First-principles data

Q: What does PBE+D3(BJ) give for Al₃P₂As (Imm2, #44) (remark: doubtful: it includes the strain energy of another functional's geometry)?
A: The E_f is -0.5 eV atom⁻¹.

Q: What does GGA-PBE give for ordered Ni₂Ge₀.₅Si₀.₅ (P-6m2, #187) (at 3 GPa)?
A: The lattice constant a is 3.952 Å, the cell parameter along the c axis is 5.016 Å, the density is 8.210 g/cc, the ⟨dNN⟩ is 2.342 Å, the d_min(Ge–first shell) is 2.282 Å and the d_max from Ge to its first coordination shell is 2.615 Å.

Task: estimate the r²SCAN result for ordered PbS₀.₅Se₀.₅ (P4/nmm, #129) (-0.75% biaxial strain in the (001) plane).
Answer: electron band mass 0.16 m_0

Task: estimate the GGA-PBE result for AgSn₂Sb₂ (P-3m1, #164) (at 2 GPa).
Answer: lattice constant a 3.298 Å, cell parameter along the c axis 26.24 Å, density 7.908 g/cc and ⟨dNN⟩ 3.140 Å

Task: estimate the GGA-PBEsol result for ordered Ta₀.₅Nb₀.₅As (Imm2, #44) (-1% biaxial strain in the (001) plane) (remark: without LO-TO splitting).
Answer: highest-frequency Γ mode without LO–TO splitting 281 cm^-1

Task: estimate the GGA-PBE result for Ta₃SbS₁₀ (Pm, #6).
Answer: mean first-shell distance at the S site 2.562 Å

Task: estimate the r2SCAN+SOC result for TiTaC₂ (Pmmn, #59) (+1.6% uniaxial strain along [100]).
Answer: atomic volume 11 Å³ per atom

Q: What does GGA-PBEsol give for ordered TiTa₀.₅Nb₀.₅N₂ (Pmm2, #25)?
A: The density of states N(E) averaged over approximately EF ± 0.2 eV is 0.389 states/eV per atom.

Task: estimate the LDA result for NaBiSn₂O₆ (R3, #146) (at 4 GPa).
Answer: electron band mass 0.90 m_0

Task: estimate the revPBE result for rock-salt carborundum (+1.2% uniaxial strain along [111]).
Answer: density of states N(E) averaged over approximately EF ± 0.2 eV 0.153 states/eV per atom and average vF 5.046 10⁵ m/s

Task: estimate the GGA-PBE result for Ba₂SbTaO₆ (P4/mmm, #123).
Answer: calculated energy gap 0.0 eV

Task: estimate the PET-OMat-S (machine-learned potential) result for ordered In₀.₅Ga₀.₅N (Cm, #8) (+1% uniaxial strain along [010]).
Answer: strain energy Es 0.872 meV atom⁻¹ and uniaxial normal stress (compression negative) 2.001 GPa